Simulation summary

According to DFT-PBEsol, ZnSiN₂ in R3̄m (under 6 GPa) has a calculated smallest direct gap of 2.909 eV.
At the rev-vdW-DF2 level, InSc₂La₂N₅ in R3m shows a calculated smallest direct gap of 0.623 eV.
According to M06-SX, HgRb₂Se in Fm3̄m has a calculated smallest direct gap of 2.728 eV.
At the rev-vdW-DF2 level, Y₂SrF₈ in C2/m shows a calculated smallest direct gap of 7.102 eV.